Computed values

Crystal & Space group & Case & Method & Result & lab value \\
\hline
Ra$_{3}$SeF$_{4}$ & No. 166 & - & r2SCANh & V/N 26.0 Å³/atom & - \\
DyLuS$_{3}$ & No. 146 & gap: HSE06, wavelength: 589, thickness: 500 & PBE with independent particles and HSE06's gap, at long wavelengths & static refractive index in the independent-particle approximation 2.41; long-wavelength birefringence in the independent-particle approximation 0.060 & - \\
lithium hexafluorosilicate (Li$_{2}$SiF$_{6}$) & No. 149 & - & HSE06 & calculated lowest direct bandgap 10.96 eV; ρ 2.88 g/cm^3; formation energy ΔE$_{cp}$ relative to the most competing phases 23 meV per atom & Li2SiF6 (trigonal, P321): density 2.914 g/cm³ (X-ray density) \\
Ac$_{3}$CmBi$_{4}$ & No. 139 & - & r2SCAN & V/N 39.4 Å³/atom & - \\
SrTiF$_{4}$ & No. 141 & - & r2SCAN+U & net magnetic moment μ 0.33 μB per atom & - \\
Na2Mn9O18 & Pbam & element: Na & r2SCAN+U & average binding energy of the Na atoms 3.90 eV/atom; average potential vs. Na metal for complete Na removal 3.90 V; volume change upon sodium uptake relative to the sodium-free structure 12.3 %; decomposition energy after full sodium extraction (negative if stable) 104 meV per atom & - \\
ZrI2Cl & Pmm2 & - & HSE06 & calculated E$_{g}$ 0.46 eV & - \\
lithium tetrafluoroborate (LiBF$_{4}$) & No. 31 & - & PBE0 & calculated lowest direct bandgap 12.09 eV; ρ 2.54 g/cm^3; formation energy ΔE$_{cp}$ relative to the most competing phases 33 meV per atom & LiBF4 (P3121): density 1.967 g/cm³ \\